Calculated properties

Crystal; Symmetry; System; Functional; Remark; Result
ilmenite-type CoTiO3(0001); -; film 9.2 angstroms in thickness; WC; doubtful: it includes the strain energy of another functional's geometry; γ_surf 1.16 J/m^2
rhombohedral Al1 Ga1 In2 O6; #146; -; DFT-LDA; -; volume 10.7 Å³/atom